First-principles data

crystal	space group	case	method	remark	result
LiH<sub>2</sub>AsOF<sub>6</sub>	Imma	Va<sub>Li</sub><sup>0</sup> defect, 44-atom supercell, elemental reference states	r2SCAN	-	defect formation enthalpy ΔH<sub>f</sub> 7.06 eV
full-Heusler Ru<sub>2</sub>TiGe	-	-	HSE06	-	calculated E<sub>g</sub> 0.74 eV
ZrTi<sub>4</sub>Co intermetallic	P4/mmm	(1 1 0) facet, 6.3 Å slab	PBEsol	-	net spin moment 0.17 μ_B/atom
CaSiN2	I-42d	-	LDA	doubtful: it includes the strain energy of another functional's geometry	E<sub>form</sub> -1.81 eV per atom
BaAu<sub>2</sub>GaSi (barium gold gallium silicide)	P4/nmm	Va<sub>Si</sub><sup>0</sup> defect, 30-atom supercell, elemental reference states	PET-MAD-S 1.6 (machine-learned potential)	-	defect formation enthalpy ΔH<sub>f</sub> 0.56 eV
NaTaN<sub>2</sub> (sodium tantalum nitride)	I-42d	Va<sub>Na</sub><sup>0</sup> defect, 32-site supercell	r2SCAN+D3(BJ)-ATM	-	net magnetic moment of the simulation cell (spin only) 1 μB; maximum local spin moment 0.142 μB
Cu<sub>3</sub>SbTeSe<sub>3</sub>	Cm	-	PET-OMAD-S (machine-learned potential)	-	incompressibility 63 GPa
Mg<sub>3</sub>MoO<sub>6</sub> (magnesium molybdenum oxide)	R3	Va<sub>Mg</sub><sup>0</sup> defect (site 3 of 3), 70-site supercell	DD-RSH-CAM	-	calculated widest DOS gap near the Fermi level E<sub>F</sub> 2.565 eV; calculated ε(lowest unoccupied) − ε(highest occupied) 1.653 eV; net magnetic moment of the simulation cell (spin only) 2 μB; maximum local spin moment 0.631 μB
Mg<sub>2</sub>ScZn intermetallic	P4mm	(1 1 0) facet, 17.8 Å slab	LDA	doubtful: it includes the strain energy of another functional's geometry	surface energy per unit area 1.04 J/m2
TaAl<sub>6</sub> intermetallic	I4/mmm	(1 0 1) facet, 8.4 Å slab	HSE06	-	E<sub>vac</sub> − E<sub>F</sub> 3.98 eV
Y<sub>4</sub>RuNi<sub>3</sub> intermetallic	P4/mmm	(1 1 0) facet, 4.7 Å slab	r2SCAN	-	calculated E<sub>g</sub> 0.00 eV
FeBaTeO<sub>6</sub> (11-20) surface	P312	7.6 Å slab	HISS	-	net spin moment 0.44 μ_B/atom
InSbSe<sub>3</sub>	-	freestanding sheet	EV93	-	ionization energy 4.87 eV
NbCoNiAl	F-43m	neutral Ni vacancy, 32-atom cell	PBEsol	-	average outward displacement of the defect's nearest neighbors -0.064 Å; maximum atomic displacement in the host lattice 0.140 Å
SnGeSi<sub>4</sub>N<sub>8</sub>	I-4	Si<sub>N</sub><sup>0</sup> defect (next to 2 Si), 28-atom supercell, elemental reference states	r2SCAN	-	defect formation enthalpy ΔH<sub>f</sub> 7.10 eV
Heusler AlCo<sub>2</sub>Nb	Fm-3m	Mg<sub>Co</sub> defect, site fraction 1/16	PBEsol	-	electronic density of states near the Fermi level (within about 0.4 eV) 0.550 states/eV per atom; spin polarization around the Fermi energy -1.73 %; net magnetic moment of the simulation cell (spin only) 14.73 μB; maximum local spin moment 1.081 μB
K2SCl6	C2/m	(001) surface, 11.1 Å film	HSE06	-	surface energy per unit area 0.06 J/m2
SrCuInSe<sub>3</sub> (strontium copper indium selenide)	P2<sub>1</sub>/m	Va<sub>In</sub><sup>0</sup> defect, 24-site supercell	r2SCAN	-	average outward displacement of the defect's nearest neighbors 0.102 Å; maximum atomic displacement in the host lattice 0.396 Å
Ag<sub>3</sub>SbF<sub>12</sub>	P-1	Va<sub>F</sub><sup>0</sup> defect (site 4 of 6), 32-atom supercell, elemental reference states	LDA	doubtful: it includes the strain energy of another functional's geometry	defect formation enthalpy ΔH<sub>f</sub> 2.08 eV
LiTaRuSi (lithium tantalum ruthenium silicide)	F-43m	-	PBEsol	-	incompressibility 201 GPa
SrVCoP<sub>2</sub> (strontium vanadium cobalt phosphide)	I-4m2	Mn<sub>Co</sub> defect, site fraction 1/5	r2SCAN+rVV10	-	electronic density of states near the Fermi level (within about 0.4 eV) 0.594 states/eV per atom; spin polarization around the Fermi energy -6.21 %; net magnetic moment of the simulation cell (spin only) 12.96 μB; maximum local spin moment 3.204 μB
SnGeTe<sub>3</sub>	-	Al<sub>Ge</sub> defect in a sheet, site fraction 1/6	r2SCAN	-	cell parameter a 7.181 Å; geometric thickness (center to center of the outermost atoms) 3.980 Å; average bond length at the dopant site (4 nearest neighbors) 2.557 Å; relative change in area per atom -0.041 %
2H-tungsten telluride	-	Mn<sub>W</sub> defect, site fraction 1/8	rVV10	-	net magnetic moment of the simulation cell (spin only) 1 μB; maximum local spin moment 1.870 μB
Nb2MoGa2	P4/mbm	(100) surface, 13.5 Å film	MVS	-	E<sub>vac</sub> − E<sub>F</sub> 4.33 eV
SrCu<sub>2</sub>O<sub>3</sub> (strontium copper oxide)	Cmmm	Li<sub>Cu</sub> defect, site fraction 1/12	PET-OMat-S (machine-learned potential)	-	ΔE<sub>sub</sub> -2.05 eV
Ba<sub>2</sub>Sr<sub>2</sub>Cu intermetallic	P4/mmm	Au<sub>Cu</sub> defect, doped with 12.5% gold	v2-sregTM	-	electronic density of states near the Fermi level (within about 0.4 eV) 1.136 states/eV per atom
CrW5B8	C2	-	MACE-MPA-0 (machine-learned potential)	-	E<sub>form</sub> -0.32 eV per atom
Ta<sub>3</sub>Ga<sub>2</sub>N (tantalum gallium nitride)	P4<sub>1</sub>32	P<sub>N</sub> defect, doped with 25% phosphorus	MS-B86bl	doubtful: the average over energy may be far from the value at the Fermi level itself, and can even change the other way	electronic density of states near the Fermi level (within about 0.4 eV) 0.423 states/eV per atom
Ag<sub>8</sub>Ge (silver germanide)	I4/mmm	(1 0 0) facet, 12.9 Å slab	HSE06	-	calculated E<sub>g</sub> 0.00 eV
Sr2Zn2As3	C2/m	Cd substituting for Zn (site 1 of 2), 1 in 12	r2SCAN	-	ΔE<sub>sub</sub> 0.17 eV
Sn<sub>4</sub>GeS<sub>4</sub>Se<sub>6</sub>	P1	-	HSE06+D3(BJ)	-	calculated widest DOS gap near the Fermi level E<sub>F</sub> 1.039 eV; calculated ε(lowest unoccupied) − ε(highest occupied) 1.039 eV
TiWMn4	F-43m	neutral H interstitial, 24-atom cell	MS-B86bl	-	electronic density of states near the Fermi level (within about 0.4 eV) 1.240 states/eV per atom